First-principles data

Calculations on a two-dimensional (2D) nanosheet of MoWS$_{2}$Te$_{2}$ (Cm) (number of layers: 1) with PET-OMAD-S+D3(BJ) (machine-learned potential) yield a formation energy per atom of -0.42 eV per atom. With PBEsol, we obtain for Ru$_{2}$B$_{3}$ (P6$_{3}$/mmc) a formation energy per atom of -0.37 eV per atom.